{"compound": "hydrogen-terminated silicon (110) surface (one H per topmost atom) after uptake of 4.8 HCl per square nanometer", "system": "recoil ejection of SiHCl2 from the surface, SiHCl2 group with 1 Si–Si back-bond and its Si at 1.91 Å below the outermost atom, launched as a whole along the outward normal, 1.25 nm² surface cell, T = 0 K", "method": "r2SCAN", "length of its Si-Si bond to the surface (before the kick) [Å]": 2.33, "mean internal Si-Cl bond length of the group before the kick [Å]": 2.05, "Si-H bond length within the group before the kick [Å]": 1.47, "Q_Bader(group) before recoil [e]": -0.19}